Calculated properties

PW6B95-D3(BJ)//ωB97X-D3(BJ) predicts that the reaction NbF5(g) + Si2H6(g) → Nb(SiH3)F4(g) + SiH3F(g) (remark: not checked against measurements) has an enthalpy of reaction at 298 K of 28.3 kJ mol⁻¹.